With r²SCAN+rVV10, we obtain for AlGa2B3N3P3 in P-62m an energy relative to the composition-weighted average of AlBNP and GaBNP in their P-6m2 forms of -1.367 meV atom⁻¹.